According to transition-state theory on r2SCAN+rVV10, the reaction O-H* + GaMe3 → O-GaMe2* + CH4 (first ligand exchange) on hydroxylated rutile SnO₂(110) with 4.7 on-top OH and 4.7 bridging OH per square nanometre (1.29 nm² cell) (remark: this method missed its lab check on barriers; a higher saddle may lie on the way; sensitive to the slab's thickness) has a log10 of the number of barrier crossings per second per free site from the gas at 1 Torr, 200 °C of 4.4, a log10 of the number of barrier crossings per second per free site from the gas at 1 Torr, 300 °C of 3.6, a log10 of the number of barrier crossings per second per free site from the gas at 1 Torr, 400 °C of 3.1, a log₁₀ of the first-order rate constant for reaction from the adsorbed state, in s⁻¹, at 100 °C of 7.7, a log₁₀ of the first-order rate constant for reaction from the adsorbed state, in s⁻¹, at 200 °C of 8.7 and a log₁₀ of the first-order rate constant for reaction from the adsorbed state, in s⁻¹, at 300 °C of 9.4.
According to transition-state theory on rev-vdW-DF2//r2SCAN+rVV10, the reaction O-H* + InCp → O-In* + CpH (first ligand exchange) on β-phase Ga₂O₃(010) surface after hydroxylation, with areal densities of 5.8 nm⁻² for terminal OH and 5.8 nm⁻² for bridging OH (1.37 nm² cell) (remark: r2SCAN+rVV10 missed its lab check on barriers) has a log10 of the number of barrier crossings per second per free site from the gas at 1 Torr, 100 °C of 2.4, a log10 of the number of barrier crossings per second per free site from the gas at 1 Torr, 200 °C of 2.2, a log10 of the number of barrier crossings per second per free site from the gas at 1 Torr, 300 °C of 2.1, a log10 of the number of barrier crossings per second per free site from the gas at 1 Torr, 400 °C of 2.1, a log₁₀ of the first-order rate constant for reaction from the adsorbed state, in s⁻¹, at 100 °C of 6.3 and a log₁₀ of the first-order rate constant for reaction from the adsorbed state, in s⁻¹, at 200 °C of 7.7.
According to transition-state theory on rev-vdW-DF2//r2SCAN+rVV10, the reaction H2(g) + Cl* → H* + HCl(g) (exchange with a surface group; the two bonds swap partners) at a surface Si atom on Cl-covered Si(111) (1.15 nm² cell) (remark: not checked against measurements; a higher saddle may lie on the way) has a log10 of the number of barrier crossings per second per free site from the gas at 1 Torr, 400 °C of -12.3, a log10 of the number of barrier crossings per second per free site from the gas at 1 Torr, 600 °C of -8.5, a log10 of the number of barrier crossings per second per free site from the gas at 1 Torr, 800 °C of -6.2 and a log10 of the number of barrier crossings per second per free site from the gas at 1 Torr, 1000 °C of -4.5.
At the transition-state theory on HSE06-D3(BJ)//r2SCAN+rVV10 level, the etch step (*Ge)2(*GeCl)GeCl + MeOH(g) → (*Ge)2(*GeCl)Ge(OCH3) + HCl(g) (MeOH replacing Cl) on Ge(100)-(2×1), with one Cl on each dimer atom (1.28 nm² cell) (remark: r2SCAN+rVV10 missed its lab check on barriers; the products lie above the transition state; the saddle may be that of another motion) shows a decadic logarithm of the barrier-crossing frequency per vacant site in s⁻¹ from the gas at 1 Torr and 25 °C of -5.2, a decadic logarithm of the barrier-crossing frequency per vacant site in s⁻¹ from the gas at 1 Torr and 250 °C of -2.5, a decadic logarithm of the barrier-crossing frequency per vacant site in s⁻¹ from the gas at 1 Torr and 600 °C of -0.9, a base-10 logarithm of the first-order rate constant in s⁻¹ for reaction of the adsorbed reactant at 25 °C of 1.9, a base-10 logarithm of the first-order rate constant in s⁻¹ for reaction of the adsorbed reactant at 250 °C of 6.3 and a base-10 logarithm of the first-order rate constant in s⁻¹ for reaction of the adsorbed reactant at 600 °C of 8.6.
According to transition-state theory on r2SCAN+rVV10, the ligand transfer F* + SiCl4 → Cl* + SiFCl3, which hands Cl to a top Al atom (originally bonded to 6 F; already with 1 Cl in place of as many F) on α-AlF₃(011̄2) at the hexacoordinated surface site (1.92 nm² cell) (remark: this method missed its lab check on barriers; the products lie above the transition state) has a common logarithm of the reaction frequency per free site in s⁻¹ at 150 °C, gas supplied at 1 Torr of -14.0, a common logarithm of the reaction frequency per free site in s⁻¹ at 250 °C, gas supplied at 1 Torr of -11.2, a common logarithm of the reaction frequency per free site in s⁻¹ at 350 °C, gas supplied at 1 Torr of -9.3, a log10 of the first-order rate constant in s⁻¹ for reaction of the adsorbed reactant at 150 °C of -9.6, a log10 of the first-order rate constant in s⁻¹ for reaction of the adsorbed reactant at 250 °C of -5.5 and a log10 of the first-order rate constant in s⁻¹ for reaction of the adsorbed reactant at 350 °C of -2.7.
At the transition-state theory on RPBE//r2SCAN+rVV10 level, the reaction O-SiMe3* + BCl3 → O-BCl2* + SiMe3Cl (inhibitor's displacement; following O-H* + SiMe3(NMe2) → O-SiMe3* + HNMe2; the grafted Si is bonded to one O of the surface) on low-cristobalite SiO₂(101) with 4.9 single silanol groups per square nanometre (1.63 nm² cell) (remark: not checked against measurements) shows a log10 of the number of barrier crossings per second per free site from the gas at 1 Torr, 100 °C of -37.7, a log10 of the number of barrier crossings per second per free site from the gas at 1 Torr, 200 °C of -29.9, a log10 of the number of barrier crossings per second per free site from the gas at 1 Torr, 300 °C of -24.8 and a log10 of the number of barrier crossings per second per free site from the gas at 1 Torr, 400 °C of -21.2.
At the transition-state theory on RPBE//r2SCAN+rVV10 level, the etch step CH3Cl(g) → CH3 (on 1 Pt) + Cl (on 3 Pt) (CH3Cl breaking its C-Cl bond) on uncovered Pt(111) surface (1.07 nm² cell) (remark: not checked against measurements; its electronic state is in doubt) shows a common logarithm of the reaction frequency per free site in s⁻¹ at 25 °C, gas supplied at 1 Torr of -25.4, a common logarithm of the reaction frequency per free site in s⁻¹ at 250 °C, gas supplied at 1 Torr of -13.5 and a common logarithm of the reaction frequency per free site in s⁻¹ at 600 °C, gas supplied at 1 Torr of -6.8.
According to transition-state theory on HSE06-D3(BJ)//r2SCAN+rVV10, the ligand transfer F* + HCl → Cl* + HF, which hands Cl to a top Hf atom (originally bonded to 6 F) on amorphous HfF4 (1.39 nm² cell) (remark: r2SCAN+rVV10 missed its lab check on barriers; one site of one small amorphous model; the products lie above the transition state) has a common logarithm of the reaction frequency per free site in s⁻¹ at 150 °C, gas supplied at 1 Torr of 3.6, a common logarithm of the reaction frequency per free site in s⁻¹ at 250 °C, gas supplied at 1 Torr of 3.4, a common logarithm of the reaction frequency per free site in s⁻¹ at 350 °C, gas supplied at 1 Torr of 3.2, a log10 of the first-order rate constant in s⁻¹ for reaction of the adsorbed reactant at 150 °C of 8.9, a log10 of the first-order rate constant in s⁻¹ for reaction of the adsorbed reactant at 250 °C of 9.7 and a log10 of the first-order rate constant in s⁻¹ for reaction of the adsorbed reactant at 350 °C of 10.2.
At the transition-state theory on r2SCAN+rVV10 level, the etch step (*N)Si(OH)3 + HF(g) → *NH + SiF(OH)3(g) (HF breaking the last Si-N back bond; once the site has reacted with 2 H2O) on NH₂/NH-terminated β-Si₃N₄(0001) (6.0 and 6.0 nm⁻², respectively) (1.50 nm² cell) (remark: this method missed its lab check on barriers; a higher saddle may lie on the way; a lower path may exist) shows a common logarithm of the reaction frequency per free site in s⁻¹ at 250 °C, gas supplied at 1 Torr of -1.8, a common logarithm of the reaction frequency per free site in s⁻¹ at 600 °C, gas supplied at 1 Torr of -0.1, a log10 of the first-order rate constant in s⁻¹ for reaction of the adsorbed reactant at 25 °C of -10.7, a log10 of the first-order rate constant in s⁻¹ for reaction of the adsorbed reactant at 250 °C of -0.5 and a log10 of the first-order rate constant in s⁻¹ for reaction of the adsorbed reactant at 600 °C of 4.9.
At the transition-state theory on RPBE//r2SCAN+rVV10 level, the reaction NH3(g) + CH3* → NH2* + CH4(g) (exchange with a surface group; the molecule's H atom bonds to the surface group's C atom, and the rest of the molecule stays on the surface) at a surface Ga atom on otherwise H-covered GaN(0001), with one In atom in the nearest like top site that isn't bonded to the site (H on three top atoms in four, a neighbouring Ga bears H, 1.05 nm² cell) (remark: not checked against measurements) shows a log10 of the number of barrier crossings per second per free site from the gas at 1 Torr, 700 °C of -0.2, a log10 of the number of barrier crossings per second per free site from the gas at 1 Torr, 900 °C of 0.2, a log10 of the number of barrier crossings per second per free site from the gas at 1 Torr, 1100 °C of 0.5, a log₁₀ of the first-order rate constant for reaction from the adsorbed state, in s⁻¹, at 700 °C of 5.8, a log₁₀ of the first-order rate constant for reaction from the adsorbed state, in s⁻¹, at 900 °C of 7.0 and a log₁₀ of the first-order rate constant for reaction from the adsorbed state, in s⁻¹, at 1100 °C of 7.8.
According to transition-state theory on rev-vdW-DF2//r2SCAN+rVV10, the reaction SiH4(g) → SiH3* + H* (dissociative adsorption; SiH3 goes to the P atom and H to the Si atom) at the two atoms of one dimer (bare Si and bare P) on clean Si(001)-2×1 (2.36 nm² cell) (remark: r2SCAN+rVV10 missed its lab check on barriers) has a log10 of the number of barrier crossings per second per free site from the gas at 1 Torr, 400 °C of 1.4, a log10 of the number of barrier crossings per second per free site from the gas at 1 Torr, 600 °C of 1.8, a log10 of the number of barrier crossings per second per free site from the gas at 1 Torr, 800 °C of 2.1 and a log10 of the number of barrier crossings per second per free site from the gas at 1 Torr, 1000 °C of 2.3.
According to transition-state theory on rev-vdW-DF2//r2SCAN+rVV10, the ligand transfer F* + Hacac → acac* + HF, which hands acac to a top Y atom (originally bonded to 8 F) on YF₃ (010) (1.66 nm² cell) (remark: r2SCAN+rVV10 missed its lab check on barriers; the products lie above the transition state) has a common logarithm of the reaction frequency per free site in s⁻¹ at 250 °C, gas supplied at 1 Torr of 4.2, a common logarithm of the reaction frequency per free site in s⁻¹ at 350 °C, gas supplied at 1 Torr of 3.4, a log10 of the first-order rate constant in s⁻¹ for reaction of the adsorbed reactant at 150 °C of 6.6, a log10 of the first-order rate constant in s⁻¹ for reaction of the adsorbed reactant at 250 °C of 7.7 and a log10 of the first-order rate constant in s⁻¹ for reaction of the adsorbed reactant at 350 °C of 8.4.